Formula, System, Functional, Remark, Isotropic ²⁹Si hyperfine parameter A_iso [MHz], Silicon-29 dipolar hyperfine coupling constant (A∥ − A_iso)/2 [MHz]
Si, "substitutional C adjacent to interstitial Cr (C_Si–Cr_i), charge 0, spin 2, about Cs symmetry, nucleus: Si with 1 C at 1.94 Å, 3 Si at 2.33 to 2.48 Å and 1 Cr at 2.56 Å, 2.56 Å from the atom with the most spin, mean of 2 alike", DD-PBE0 on HSE06 geometries, the isotropic part lacks core polarization, 4.89, -0.81
4H-SiC, "interstitial Ti (Ti_i), 4H polytype, charge +2, spin 1, about C3v symmetry, nucleus: Si with 4 C at 1.88 Å, 3.95 Å from the atom with the most spin, mean of 3 alike", HSE06, the isotropic part lacks core polarization, 4.81, 0.20
β-Si3N4, "Al substituting for Si (Al_Si), charge 0, spin 1/2, about Cs symmetry, nucleus: Si with 4 N at 1.69 to 1.76 Å, 3.45 Å from the atom with the most spin, mean of 2 alike", r2SCAN on HSE06 geometries, the isotropic part lacks core polarization, 5.38, -0.38